Zn-site In in Ca3 O1 Zn1 in No. 166 (1 in 7) was studied in DFT-PBEsol, where its N(E) within ~0.4 eV of EF equals 0.610 states/eV per atom. Bi1 Ca2 N1 Zn1 in No. 11 was studied in rev-vdW-DF2, where its N(E) within ~0.4 eV of EF equals 0.160 states/eV per atom. A neutral Ge-on-Ti antisite defect in Ge6 Ir7 Ti4 in No. 229 (34-atom cell) was studied in DFT-r2SCAN (remark: doubtful: the average over energy may be far from the value at the Fermi level itself, and can even change the other way), where its N(E) within ~0.4 eV of EF equals 0.478 states/eV per atom. Within r2SCAN+SOC, Hf-site W (site 3 of 3) in C1 Hf6 N6 V1 in No. 139 (8.33% W) is found to have a N(E) within ~0.4 eV of EF of 0.385 states/eV per atom. Within MS1, Ti-site Ga in dititanium carbide in No. 141 (1 in 16) is found to have a N(E) within ~0.4 eV of EF of 0.543 states/eV per atom. Vanadium-site Mo (next to 1 Rh and 13 V) in Rh1 V7 in No. 139 (1 in 28) was studied in MS1, where its N(E) within ~0.4 eV of EF equals 0.943 states/eV per atom. Te-site Br (site 3 of 3) in Ge1 Sc5 Te5 in No. 2 (1 in 15) was studied in DFT-PBEsol, where its N(E) within ~0.4 eV of EF equals 0.339 states/eV per atom. Within AM05, Ni substituting for Al in YScPt4Al2 in P-6m2 (1 in 8) is found to have a N(E) within ~0.4 eV of EF of 0.529 states/eV per atom. Within DFT-PBEsol, Mo3 W4 in No. 160 is found to have a N(E) within ~0.4 eV of EF of 0.556 states/eV per atom. Within DFT-r2SCAN, Ni-site Co (9-fold site) in Mg1 Ni1 Sc1 in No. 157 (1 in 9) is found to have a N(E) within ~0.4 eV of EF of 0.778 states/eV per atom. A neutral Sb vacancy (4-fold site) in La2 Mg1 Ni4 Sb3 in No. 115 (30-atom cell) was studied in DFT-PBEsol, where its N(E) within ~0.4 eV of EF equals 0.725 states/eV per atom. A substitutional Pd dopant (12-fold site) in β-wolfram (1 in 32) was studied in DFT-r2SCAN, where its N(E) within ~0.4 eV of EF equals 0.444 states/eV per atom. Within DFT-r2SCAN, Sc-site Hf in Bi1 Ru1 Sc2 in No. 123 (1 in 16) is found to have a N(E) within ~0.4 eV of EF of 0.390 states/eV per atom. Within vdW-DF-C09, a neutral Zn vacancy (next to 4 Ir and 8 Zn) in Cu1 Ir2 Zn5 in No. 139 (32-atom cell) is found to have a N(E) within ~0.4 eV of EF of 0.333 states/eV per atom. platinum triiodide in No. 150 was studied in DFT-HSE06, where its N(E) within ~0.4 eV of EF equals 0.401 states/eV per atom. Ru-site Co (site 5 of 7) in Ni1 Rh2 Ru7 in No. 156 (3.57% Co) was studied in DFT-PBEsol, where its N(E) within ~0.4 eV of EF equals 1.047 states/eV per atom.